Simulation summary

MgRh₂Sb (P4/mmm); DFT-r2SCAN; formation energy per atom: -0.55 eV/atom
HfPd6Sn (P4/mmm); DFT-r2SCAN; formation energy per atom: -0.70 eV/atom